Task: estimate the r2SCAN on r2SCAN+rVV10 geometries result for a surface O atom (bonded to H and Hf, and to Hf of the adsorbate; 0.1 Å above the adsorbate-free surface's top heavy atom) beside the adsorbed product of the step O-H* + HfBr4 → O-HfBr3* + HBr on hydroxylated (-111) face of monoclinic-phase HfO2 bearing 2.3 terminal and 2.3 bridging OH groups per square nanometer (coverage 0.76 per nm²) (remark: the product may have lower forms).
Answer: Q_Bader of O (ground state) -1.36 e and net Bader charge of the core-ionized oxygen atom, core-hole charge included -0.86 e

Task: estimate the DFT-r2SCAN result for a defect pair of C replacing Si and the Li interstitial in alpha-quartz silicon dioxide (charge +1, atom: O with 1 C at 1.43 Å, 1 Si at 1.68 Å and 1 Li at 1.95 Å, 1.4 Å from the defect).
Answer: QTAIM atomic charge of O in the ground state -1.39 e and Δq_Bader(O) relative to the pristine bulk 0.23 e

Task: estimate the r2SCAN on r2SCAN+rVV10 geometries result for a surface O atom (bonded to H, and to O of the adsorbate; accepting an H bond from O; 0.2 Å above the adsorbate-free surface's top heavy atom) beside reacted atomic O (turned into HO2 (with OH from the slab, on Al)) on amorphous Al2O3 with 7.2 OH per nm² (coverage 0.90 per nm²) (remark: one small patch, and a learned potential made the glass; the surface is metastable, as it has a lower form; other products may be lower).
Answer: Q_Bader of O (ground state) -0.69 e

Task: estimate the r2SCAN on r2SCAN+rVV10 geometries result for a surface O atom (bonded to Ga and Zn, and to Ga of the adsorbate; 0.6 Å below the adsorbate-free surface's top heavy atom) beside reacted GaMe3 (split into C2H6Ga (on O) and CH3 (on Ga)) on amorphous InGaZnO4 with 6.9 OH per nm² (coverage 0.86 per nm²) (remark: one small patch, and a learned potential made the glass; the surface is metastable, as it has a lower form; other products may be lower).
Answer: Q_Bader of O (ground state) -1.28 e and net Bader charge of the core-ionized oxygen atom, core-hole charge included -0.78 e

Task: estimate the r2SCAN on r2SCAN+rVV10 geometries result for an O atom (in C3H5O2; bonded to C, and to Zr of the surface) of reacted EtCOOH (split into C3H5O2 (on Zr) and H (on O)) on hydroxylated monoclinic ZrO2(-111), with 4.5 bridging OH per nm² (coverage 0.75 per nm²) (remark: other products may be lower).
Answer: Q_Bader of O (ground state) -1.29 e, net Bader charge of the core-ionized oxygen atom, core-hole charge included -0.75 e and Bader electron gain ΔN of the adsorbate in response to core ionization (overestimates the transferred charge) 0.21